Calculated properties

gaseous SnH2(NMe2)2, name: bis(dimethylamido)dihydridotin / binary-encounter-Bethe (BEB) theory on G0W0 levels//ωB97X-D3(BJ) (remark: this method missed its lab check) / peak value of the total electron ionisation cross-section Q_ion 22.4 Å²
gaseous TeO2Br2, name: dibromodioxotellurium / binary-encounter-Bethe (BEB) theory on G0W0 levels//ωB97X-D3(BJ) (remark: this method missed its lab check) / peak value of the total electron ionisation cross-section Q_ion 14.6 Å²
gaseous CF2BrCF2Br, name: 1,2-dibromotetrafluoroethane / binary-encounter-Bethe (BEB) theory on G0W0 levels//ωB97X-D3(BJ) (remark: this method missed its lab check) / peak value of the total electron ionisation cross-section Q_ion 15.0 Å²
gaseous Al(MeCp), name: (methylcyclopentadienyl)aluminium / binary-encounter-Bethe (BEB) theory on Hartree-Fock orbitals with an ωB97M-V threshold (remark: this method missed its lab check) / peak value of the total electron ionisation cross-section Q_ion 16.8 Å²